Calculated properties

Q: What does HSE12s give for tetragonal HgSb2(110) surface (space group I4_1/amd) (slab thickness = 8.2 Å)?
A: The E_vac − E_CBM is 3.74 eV.

Task: estimate the r2SCAN result for a 2D slab of TiS2I2.
Answer: E_vac − E_VBM 6.12 eV